Crystal	Symmetry	Method	Remark	Energy per atom referenced to the Pbcn structure [meV/atom]
rutile GeO2	P42/mnm	rigid-ion Morse (force field)	-	-42.78
cotunnite-type MgH2	-	LDA	doubtful: it includes the strain energy of another functional's geometry	48.28